Simulation summary

With HSE06, we obtain for Hg4Si3GeSe4 (Cm) a calculated Eg of 0.0 eV. With PET-OMat-S (machine-learned potential), we obtain for Eu2Co4AsP3 (Amm2) (remark: doubtful: it relaxed to a cell whose proportions differ from the given one's by over 8%) an enthalpy of formation of -0.9 eV atom⁻¹.